Q: What does r²SCAN give for an O atom (bonded to 1 Ga and 3 Zn; 3.23 Å from the defect) at an O vacancy holding one H (charge +1; as H on metal; the missing O was bonded to 2 In, 1 Ga and 1 Zn; nearest metals In at 2.0 Å, Zn at 2.1 Å, Ga at 2.2 Å, In at 2.8 Å and Zn at 3.2 Å) in amorphous InGaZnO$_4$ (remark: not checked against measurements; a learned potential made the glass; without the cell's charged background, about 0.2 eV higher per unit of positive charge; with the core hole its sign may differ)?
A: The initial-state O 1s binding-energy shift (relative to its element's mean in the defect-free film) is 0.34 eV and the initial-state O 1s binding-energy shift (relative to the same atom without the defect) is 0.16 eV.